Calculated properties

bare Mo(110), surface Mo atom (bonded to 10 Mo, and to Ta of the adsorbate; level with the adsorbate-free surface's top heavy atom) beside intact adsorbed Ta(NtBu)(NEt2)3, coverage 0.65 per nm² | r2SCAN on r2SCAN+rVV10 geometries | ground-state Bader charge of Mo: -0.13 e | Bader charge of Mo with the core hole (hole charge included): -0.59 e